r²SCAN gives NaSbTeO₆ (P3̄1c, #163) a net magnetic moment μ of 0.00 μ_B/atom.
r2SCAN+rVV10 predicts that CuMg₂AlSe₄ (I4̄, #82) has a net magnetic moment μ of 0.00 μ_B/atom.